Experimentally, Mn (I-43m) has a work function of 3.95 eV (mean of literature values). Within r²SCAN, the (111) face of manganese (P4132) (terminated by 3 Mn over 3 Mn and 3 Mn) is found to have a work function of 3.7 eV.
The (10-10) surface of CaGa2As2 (P63/mmc) (ending in Ga (out of GaAs) over As (out of GaAs) and Ca) was studied in r²SCAN, where its work function equals 3.7 eV.
Within r²SCAN, the (101) face of YNiSn (Pnma) (terminated by Y over YNiSn) is found to have a work function of 3.2 eV.
Within r²SCAN, the (101) face of Zr3Pd4Bi2Sb2 (I-42m) (terminated by Pd over ZrSb) is found to have a work function of 4.0 eV.
The (110) face of palladium diantimonide (Pa-3) (terminated by Sb over PdSb) was studied in r²SCAN, where its work function equals 4.6 eV.
Within r²SCAN, the (101) face of Sr5In3 (I4/mcm) (terminated by Sr over In) is found to have a work function of 2.7 eV.
Within r²SCAN, the (10-10) face of AlTi3N2 MAX phase (terminated by 0.5 Al (out of AlTi) over Ti (out of TiN), N (out of TiN), Al0.5Ti (out of AlTi) and TiN) is found to have a work function of 3.6 eV.
Within r²SCAN, the (100) face of Mn2CoAl3 (P4/mmm) (terminated by half a layer of Mn2Co over 3 Al) is found to have a work function of 4.1 eV.
The (103) surface of Mg7Zr (I4/mmm) (ending in Mg over Mg and Mg) was studied in r²SCAN, where its work function equals 3.5 eV.
The (0001) face of hexagonal MnNiGe (P63/mmc) (terminated by half a layer of Mn over NiGe) was studied in r²SCAN, where its work function equals 3.8 eV.
Within r²SCAN, the (0001) face of CePt2B (P6222) (terminated by B over CePt2) is found to have a work function of 4.0 eV.
Within r²SCAN, the (100) face of Ca4Ni4Ge3 (Cmcm) (terminated by Ca4Ni4Ge3 over Ca4Ni4Ge3) is found to have a work function of 3.3 eV.
The (101) face of holmium nickel borocarbide (I4/mmm) (terminated by half a layer of Ho over Ni) was studied in r²SCAN, where its work function equals 2.6 eV.
The (01-11) face of In2Te (P-3m1) (terminated by In2Te over In2Te) was studied in r2SCAN+rVV10, where its work function equals 3.8 eV.
The (001) face of Sr4Mg3Ag (P4/mmm) (terminated by half a layer of Ag over Sr) was studied in r²SCAN, where its work function equals 3.3 eV.
Within r²SCAN, the (101) face of SrAg2Sn2 (I4/mmm) (terminated by Ag over Sn) is found to have a work function of 4.7 eV.
The (001) surface of PtSnTe (Pca21) (ending in Sn over Pt) was studied in r²SCAN, where its work function equals 4.5 eV.
Within r²SCAN, the (103) face of HfNi2Si2 (I4/mmm) (terminated by Ni over Si) is found to have a work function of 4.5 eV.
Within r²SCAN, the (110) face of Ti4TaC4 (I4/m) (terminated by TiC over C) is found to have a work function of 3.9 eV.
Within r²SCAN, the (010) face of TiFe6Al6 (Immm) (terminated by Al over 6 Fe) is found to have a work function of 4.7 eV.
The (111) face of ScNiPtCu (Pmmm) (terminated by ScNiPtCu over ScNiPtCu) was studied in r²SCAN, where its work function equals 4.4 eV.
The (11-21) face of NiPdP (P-62m) (terminated by NiP over Pd) was studied in r²SCAN, where its work function equals 5.0 eV.
The (001) surface of Sc8As4S3 (C2/m) (ending in Sc4As3 over Sc4AsS3) was studied in r²SCAN, where its work function equals 3.6 eV.
Within r²SCAN, the (0001) face of ErCuGe (P63mc) (terminated by half a layer of Er over Cu) is found to have a work function of 2.4 eV.
The (101) face of Pt4Zn3Al (I4/mmm) (terminated by half a layer of Zn over Pt, Zn, Pt and Al) was studied in r²SCAN, where its work function equals 4.7 eV.
Within r²SCAN, the (103) surface of LaRh2Si2N (I4/mmm) (ending in Rh over Si) is found to have a work function of 4.0 eV.
The (001) face of HfCuGe2 (P4/nmm) (terminated by half a layer of Ge over Hf) was studied in r²SCAN, where its work function equals 4.9 eV.
The (0001) surface of LaScRh2Ga2 (P-3m1) (ending in Ga over Rh) was studied in r²SCAN, where its work function equals 4.8 eV.
Within r2SCAN+rVV10, the (001) surface of Sb17S27 (P1) (ending in 2 S (out of 3 S) over 3 Sb) is found to have a work function of 5.1 eV.
Within r²SCAN, the (101) face of Tb2FeGa8 (P4/mmm) (terminated by Ga over Tb) is found to have a work function of 3.6 eV.
Within r²SCAN, the (111) surface of Zr4Pd2O (Fd-3m) (ending in Pd over 3 Zr) is found to have a work function of 3.7 eV.
Within r²SCAN, the (111) face of Heusler Rh2MnSn (Fm-3m) (terminated by Mn over Rh) is found to have a work function of 3.8 eV.